Calculated properties

DD-PBE0 on r²SCAN+rVV10 cells predicts that amorphous HfO2 (a-HfO2) (remark: a learned potential made the glass) has a calculated tail-to-tail band gap of 6.14 eV.
PBEsol on r²SCAN geometries predicts that the coherent twin boundary on (111) in CdS (cadmium sulphide) (space group F-43m) (rotation twin) has a fault-induced potential step ΔV (electron potential energy), crossing towards the cation face of 0.033 eV.